DFT results

[r²SCAN+U] rhombohedral SrMnO3 (R-3m): formation energy = -2.54 eV atom⁻¹
[r2SCAN meta-GGA] monoclinic K2Na2GaVN4 (P21/c): formation energy = -0.53 eV atom⁻¹
[r2SCAN meta-GGA] Y12NbCo35B24 (Cmmm): formation energy = -0.38 eV atom⁻¹
[r2SCAN meta-GGA] Sr2Cd(PO4)2 (R3): formation energy = -2.76 eV atom⁻¹
[r2SCAN meta-GGA] Ca2La2MgC9 (Pn-3m): formation energy = -0.21 eV atom⁻¹
[r2SCAN meta-GGA] half-Heusler TiCoAs: formation energy = -0.86 eV atom⁻¹
[r²SCAN+rVV10] Na2Pb2TeSe2 (R-3m): formation energy = -0.85 eV atom⁻¹
[r2SCAN meta-GGA] VBe2C2 (P-3m1): formation energy = -0.33 eV atom⁻¹